DFT results

compound & case & method & WBI of the Ga–O bond to the leaving group & central Ga atomic charge (IAO) [e] & IAO charge on the leaving O [e] \\
\hline
TS of water-induced Ga–O bond cleavage in GaCl2(H2O)–OGa(OH)2(H2O), a Ga2O3 cluster model, in aqueous solution & 3 further explicit waters, in pure water, hydrolysis; at this point: Ga-O breaks & ωB97M-V/SMD//B3LYP-D4 & 0.14 & 1.05 & -0.86 \\